Q: What does DFT-LDA give for the (101) surface of CuAlSe2 in P42/m (12.5 Å film)?
A: The electron affinity χ is 3.67 eV.

Task: estimate the GGA-PBEsol result for a film with its surfaces parallel to the (10-10) planes of CuSe2 (copper selenide) (~10 Å thick).
Answer: unit-cell edge length a 3.789 Å, unit cell dimension b 9.701 Å, mean distance to the closest neighbouring atom 2.405 Å and z_max − z_min of the atomic positions 8.633 Å

Q: What does HSE06 hybrid DFT give for FeB4O7 in Cmcm (remark: doubtful)?
A: The theoretical largest energy gap near the Fermi level is 3.876 eV.

Q: What does r2SCAN meta-GGA give for the La-Ag-Zn compound LaAgZn2 in Fm-3m?
A: The unit-cell edge length a is 6.916 Å.

Task: estimate the r2SCAN+SOC result for the In_Ru defect in marcasite-type RuN2 (1 in every 8 substituted) (remark: doubtful: it includes the strain energy of another functional's geometry).
Answer: ΔE_sub 0.81 eV

Q: What does r2SCAN meta-GGA give for the P_C defect in tetragonal YC2 in I4/mmm (1 in every 16 substituted)?
A: The electronic density of states near the Fermi level (within about 0.4 eV) is 0.244 states/eV per atom.

Q: What does GGA-PBEsol give for NiZrGeAs in P4/nmm?
A: The theoretical band gap is 0.00 eV.

Q: What does HSE06 hybrid DFT give for a (001) film of BiF2Cl (about 14 Å thick (on the ordered crystal's own axes))?
A: The ionization energy is 8.76 eV.

Task: estimate the r2SCAN meta-GGA result for the Ni_Co defect (site 2 of 3) in Rh-Co compound RhCo7 in P-6m2 (1 in every 21 substituted).
Answer: electronic density of states near the Fermi level (within about 0.4 eV) 0.827 states/eV per atom, spin polarization P close to the Fermi level -63.45 %, total spin moment ms of the cell 39.58 μB and max. atomic spin moment ms 1.949 μB

Task: estimate the PET-OMat-S (machine-learned potential) result for Sb substituting for V (site 1 of 2) in TaWV2S8 in Pmm2 (1 in 4) (remark: doubtful: it includes the strain energy of another functional's geometry).
Answer: ΔE_sub 4.45 eV

Task: estimate the PET-MAD-S 1.6 (machine-learned potential) result for ScSeS in C2/m.
Answer: shear modulus (VRH average) 27.22 GPa, isotropic Young's modulus in the Voigt–Reuss–Hill (VRH) scheme 68.02 GPa, Poisson's ratio (Voigt–Reuss–Hill average) 0.249, polycrystalline P-wave velocity 4.620 km s⁻¹, vt (polycrystal) 2.669 km s⁻¹ and θD from elastic constants 312.0 K

Task: estimate the TM result for Ni2HfGe2 (nickel hafnium germanide) in P4/nmm.
Answer: electronic density of states near the Fermi level (within about 0.4 eV) 0.468 states/eV per atom

Q: What does GGA-PBEsol give for the (100) surface of HfFeNiSi2 (hafnium iron nickel silicide) in I-4m2 (film 3.7 angstroms in thickness)?
A: The surface energy σ is 2.42 J m⁻².

Task: estimate the r2SCAN meta-GGA result for the (010) surface of VNb2TaO8 (vanadium niobium tantalum oxide) in Imm2 (film 10.2 angstroms in thickness) (remark: not the ground state).
Answer: mean distance to the closest neighbouring atom 1.950 Å, slab thickness between the outermost nuclei 9.383 Å and smallest interatomic separation 1.843 Å

Q: What does r2SCAN meta-GGA give for the Na_Ag defect in Pd2AgTe4 (palladium silver telluride) in Fd-3m (1 in every 8 substituted)?
A: The electronic density of states near the Fermi level (within about 0.4 eV) is 0.559 states/eV per atom.

Q: What does SevenNet-l3i5 (machine-learned potential) give for ScOsGe in P-62m?
A: The mean atomic volume is 16.3 A^3/atom.

Task: estimate the TM result for the Rh_Mo defect in scheelite-type BaMoO4 in I41/a (1 in every 4 substituted).
Answer: total spin moment ms of the cell 1.002 μB and max. atomic spin moment ms 0.412 μB

Task: estimate the GGA-PBEsol result for a neutral Nb vacancy (site 1 of 3) in Nb3Mo5CN7 in Pm (32-atom cell).
Answer: electronic density of states near the Fermi level (within about 0.4 eV) 0.311 states/eV per atom

Q: What does GGA-PBEsol give for the La-Cu-Zn compound LaCu2Zn4 in I4/mmm?
A: The ΔEf is -0.20 eV per atom.

Task: estimate the HSE06 hybrid DFT result for the (110) surface of Bi2Ti2O7 (bismuth titanium oxide) in C2/m (film 16.7 angstroms in thickness).
Answer: mean distance to the closest neighbouring atom 1.861 Å, slab thickness between the outermost nuclei 15.99 Å and smallest interatomic separation 1.725 Å

Task: estimate the HSE12 result for Mg2Cd6TeSSe6 in P1 (remark: doubtful: it includes the strain energy of another functional's geometry).
Answer: E_mix (ref. MgCd3SSe3 and MgCd3TeSe3, both Cm) 0.897 meV atom⁻¹

Q: What does MS-B86bl give for the V_Zn^{0} defect in Ca-Ag-Zn compound CaAg2Zn2 in I4/mmm (25-atom host supercell, chemical potentials taken from the elemental phases) (remark: doubtful: it includes the strain energy of another functional's geometry)?
A: The formation energy is 0.75 eV.

Q: What does GGA-PBEsol give for a neutral Cl vacancy in Cs2TlMnCl6 in Fm-3m (40-atom cell)?
A: The electronic density of states near the Fermi level (within about 0.4 eV) is 0.156 states/eV per atom, the spin polarization P close to the Fermi level is 99.98 %, the total spin moment ms of the cell is 17 μB and the max. atomic spin moment ms is 3.973 μB.

Task: estimate the HSE12 result for the (10-10) surface of CoSnF6 in R-3 (4.5 Å film).
Answer: max. atomic spin moment ms 2.728 μB

Task: estimate the GGA-PBEsol result for a (101)-oriented tetragonal rutile SnO2 surface (film 10.7 angstroms in thickness).
Answer: ionization energy 7.30 eV
In experiments on SnO2 (P42/mnm), the ionisation energy is 8.6 eV.

Task: estimate the HSE06 hybrid DFT result for Hf2AlSi2 in Immm.
Answer: electronic density of states near the Fermi level (within about 0.2 eV) 0.328 states/eV per atom

Q: What does GGA-PBEsol give for LaSc2Ga4 in Immm?
A: The electronic density of states near the Fermi level (within about 0.2 eV) is 0.664 states/eV per atom, the shear modulus (VRH average) is 47.78 GPa, the isotropic Young's modulus in the Voigt–Reuss–Hill (VRH) scheme is 118.9 GPa, the Poisson's ratio (Voigt–Reuss–Hill average) is 0.244, the polycrystalline P-wave velocity is 4.971 km s⁻¹ and the vt (polycrystal) is 2.892 km s⁻¹.

Q: What does WC give for Li17CoO18 (lithium cobalt oxide) in R3m (two solute atoms far from each other) (remark: doubtful: the moment doesn't fit the electron count, so bands are partly filled on this k-mesh)?
A: The total spin moment ms of the cell is 8.792 μB and the max. atomic spin moment ms is 2.739 μB.

Task: estimate the PET-MAD-S 1.6+D3(BJ) (machine-learned potential) result for the Ge_As defect (site 3 of 4) in Ga4Al3As4Sb3 in P1 (1 in every 8 substituted).
Answer: ΔE_sub 1.11 eV

Q: What does SOGGA give for the (010) surface of Sc2TiO5 in Cmcm (10.2 Å film)?
A: The ionization energy is 6.75 eV.

Q: What does GW (G₀W₀@r2SCAN) give for the V_S^{0} defect (site 1 of 3) in TiSn3S7Se in R3m (24-atom host supercell)?
A: The theoretical largest energy gap near the Fermi level is 0.767 eV and the theoretical HOMO-LUMO gap is 0.767 eV.

Task: estimate the r2SCAN+D3(BJ) result for I substituting for Te in HfTiSe3Te in P3m1 (1 in 4).
Answer: unit-cell edge length a 3.701 Å, length of lattice vector c 12.53 Å, ⟨d⟩ from the doped site to its 3 NNs 2.919 Å and change in average atomic volume 0.123 %